Computed values

Calculations on the band of the bend of OH bonded to Si (mixed with the antisymmetric Si-O stretch of O bonded to two Si; the higher in wavenumber of 2 such; one mode per cell) at the reacting site before the step O-H* + O-SiH3* → (O)2SiH2* + H2 (earlier: SiH3(NiPr2) binds at O-H and loses NiPr2 as HNiPr2) on amorphous SiO2 with a surface OH density of 4.1 nm⁻² (in-plane cell area of 1.5 nm²) with rev-vdW-DF2 (remark: not checked against measurements; one small patch, and a learned potential made the glass) yield an IR intensity per cell with the field normal to the surface of 34 km/mol.